Computed values

[r2SCAN] TiW2CN2 in Amm2: volume per atom = 10 A^3/atom
[r2SCAN] orthorhombic RuAl3 in Cmcm: volume per atom = 15 A^3/atom
[HISS] orthorhombic Mg5Ag3 in Cmmm: volume per atom = 19 A^3/atom
[PBEsol] cubic In4AsP3 in Pm-3m: volume per atom = 21 A^3/atom
[MACE-MPA-0 (machine-learned potential)] monoclinic MgCu2SnOSe3 in Cm: volume per atom = 21 A^3/atom
[HSE06] tetragonal Mg2AgAlSe4 in I-42m, (001)-plane biaxial strain: +2.4%: volume per atom = 26 A^3/atom
[bond-order (force field)] orthorhombic Cd3ZnTe4 in Amm2, +1.5% uniaxial strain parallel to [100]: volume per atom = 32 A^3/atom
[PBEsol] orthorhombic Mg4HgSeTe4 in Imm2: volume per atom = 32 A^3/atom
[r2SCAN] tetragonal VCu in P4/nmm, at 16 GPa: volume per atom = 12 A^3/atom
[SevenNet-l3i5 (machine-learned potential)] Li6PO5Cl in F-43m: volume per atom = 11 A^3/atom
[vdW-DF2] Cs2TiCl4Br2 in C2/m: volume per atom = 33 A^3/atom
[HSE06] hexagonal SrAg2Al3 in P6/mmm: volume per atom = 20 A^3/atom
[r2SCAN+D3(BJ)] ScCl2Br in C2/m: volume per atom = 27 A^3/atom
[r2SCAN+SOC] tetragonal K2Na2SSe in P4mm: volume per atom = 27 A^3/atom
[PBEsol] Hf2TiN in Immm: volume per atom = 16 A^3/atom
[LDA] tetragonal LaY2In in P4/mmm: volume per atom = 28 A^3/atom